[PBEsol0] hexagonal Na3Ca3InP4 (space group P6_3mc, no. 186), neutral P-site vacancy (4-fold site), 44-atom simulation cell (remark: doubtful): total spin magnetic moment of the cell = 0.500 μB, maximum local spin moment = 0.011 μB
[DFT-r2SCAN] monoclinic NaH2S2O4 (space group C2, no. 5), P substitutional on S (3-fold site), on 1 of 8 sublattice sites: total spin magnetic moment of the cell = 1 μB, maximum local spin moment = 0.263 μB
[PBEsol+SOC] rhombohedral NiZrF6 (space group R-3, no. 148), neutral Ni-site vacancy, 32-atom simulation cell (remark: doubtful): total spin magnetic moment of the cell = 7.912 μB, maximum local spin moment = 1.939 μB
[r2SCAN+D3(BJ)-ATM] Hf2Se3Te (space group P2/m), neutral Se vacancy (site 3 of 3), 24-atom cell (remark: doubtful: the moment doesn't fit the electron count, so bands are partly filled on this k-mesh): total spin magnetic moment of the cell = 1.703 μB, maximum local spin moment = 0.210 μB
[DFT-PBEsol] cubic Cs2NaCrF6 (space group Fm-3m, no. 225), neutral Cs-site vacancy, 40-atom simulation cell: total spin magnetic moment of the cell = 11 μB, maximum local spin moment = 2.489 μB
[GAM] cubic Mg2SiO4 (space group Fd-3m, no. 227), Ir substitutional on Si, on 1 of 4 sublattice sites: total spin magnetic moment of the cell = 0.999 μB, maximum local spin moment = 0.646 μB
[DFT-r2SCAN] orthorhombic Ba2MgP2 (space group Cmc2_1, no. 36), neutral P-site vacancy (8-fold site), 30-atom simulation cell (remark: doubtful: the moment doesn't fit the electron count, so bands are partly filled on this k-mesh): total spin magnetic moment of the cell = 0.833 μB, maximum local spin moment = 0.079 μB
[vdW-DF2] trigonal InSiTe3 (space group P-31m, no. 162), W substitutional on In, on 1 of 6 sublattice sites: total spin magnetic moment of the cell = 3 μB, maximum local spin moment = 2.117 μB
[DFT-PBEsol] trigonal LaYCu2O4 (space group P-3m1, no. 164), F substitutional on O (site 2 of 2), on 1 of 16 sublattice sites (remark: doubtful): total spin magnetic moment of the cell = 0.458 μB, maximum local spin moment = 0.055 μB
[DFT (LDA)] tetragonal YSeF (space group P4/nmm, no. 129), neutral F-site vacancy, 24-atom simulation cell (remark: doubtful): total spin magnetic moment of the cell = 0.111 μB, maximum local spin moment = 0.027 μB
[DFT-PBEsol] BaYF5 (space group P4/mmm), neutral Ba vacancy, 28-atom cell: total spin magnetic moment of the cell = 2 μB, maximum local spin moment = 0.212 μB
[DFT-PBEsol] kesterite-type Cu2ZnGeTe4, W substitutional on Cu (site 2 of 2), on 1 of 8 sublattice sites (remark: doubtful): total spin magnetic moment of the cell = 0.998 μB